Simulation summary

Task: estimate the PET-MAD-S 1.6 (machine-learned potential) result for Au₂Si (Cmcm).
Answer: enthalpy of formation 0.1 eV atom⁻¹

Q: What does DFT (PBEsol) give for CuAgIn2S4 (I-4)?
A: The enthalpy of formation is -0.5 eV atom⁻¹.

Q: What does r2SCAN meta-GGA give for Cs2AuGaH6 (Cm)?
A: The enthalpy of formation is -0.3 eV atom⁻¹.

Q: What does DFT-LDA give for SrSiP (P4/nmm) (remark: doubtful: it includes the strain energy of another functional's geometry)?
A: The enthalpy of formation is -0.6 eV atom⁻¹.

Task: estimate the HSE06 hybrid DFT result for Lu2NO (R-3m).
Answer: enthalpy of formation -2.4 eV atom⁻¹

Task: estimate the MACE-MPA-0 (machine-learned potential) result for LiYAuAl (F-43m).
Answer: enthalpy of formation -0.6 eV atom⁻¹

Q: What does DFT-LDA give for Y₃Ag₃ZrTe₈ (R-3m) (remark: doubtful: it includes the strain energy of another functional's geometry)?
A: The enthalpy of formation is -0.8 eV atom⁻¹.

Q: What does r2SCAN+rVV10 give for Lu₂PdZnO₆ (R-3)?
A: The enthalpy of formation is -2.4 eV atom⁻¹.

Task: estimate the r2SCAN meta-GGA result for Mg₂BiN (R-3m).
Answer: enthalpy of formation -0.6 eV atom⁻¹

Task: estimate the MACE-MPA-0 (machine-learned potential) result for BaNi₃Ag₂ (P6/mmm).
Answer: enthalpy of formation 0.1 eV atom⁻¹

Q: What does revTPSS give for V₄TiC₄ (I4/m) (remark: doubtful: it includes the strain energy of another functional's geometry)?
A: The enthalpy of formation is -0.7 eV atom⁻¹.

Task: estimate the PET-OMat-S (machine-learned potential) result for La3CoAl3Si2 (P-62m).
Answer: enthalpy of formation -0.6 eV atom⁻¹

Q: What does DFT (PBEsol) give for Ba₂ZnO₃ (Immm)?
A: The enthalpy of formation is -2.0 eV atom⁻¹.

Q: What does HSE06 hybrid DFT give for Nb₂MoAu₂ (I4/mmm)?
A: The enthalpy of formation is -0.2 eV atom⁻¹.

Q: What does MACE-MPA-0 (machine-learned potential) give for ordered Sn₀.₈Ge₀.₂Te (R-3m)?
A: The enthalpy of formation is -0.3 eV atom⁻¹.

Task: estimate the MACE-MPA-0 (machine-learned potential) result for ordered Sr₀.₅Ca₀.₅Sc₂O₄ (F-43m).
Answer: enthalpy of formation -3.5 eV atom⁻¹